Calculations on Br4 In1 K1 Tl2 in #10 (-0.8% biaxial strain in the (100) plane) with DFT-r2SCAN yield a longest distance from Br to its first shell of neighbours of 3.355 Å and a strain normal to the (100) plane of 1.153 %.

With vdW-DF2, we obtain for ZnGa4P4S in R3m (+1.5% biaxial strain in the (11-20) plane, other dimensions held) a calculated band gap of 0.5 eV.